We ran r2SCAN on Al7Ti3 (C2/m) and found that its ΔHf is -0.45 eV per atom.
When CaFe2I8 (P-3m1) is calculated with r2SCAN, the atomic volume is 42.3 Å³ per atom.
We ran r2SCAN on AgCaCu4 (Cmmm) and found that its density ρ is 6.99 g/cc, its decomposition energy (negative if stable) is 19 meV atom⁻¹, its cohesion energy is 3.53 eV per atom and its electronic density of states at the Fermi level N(EF) is 0.37 per eV per atom.
We ran r2SCAN on a (121)-oriented surface of CdO32Si8Zn15 (P1) and found that its surface energy is 0.81 J m⁻².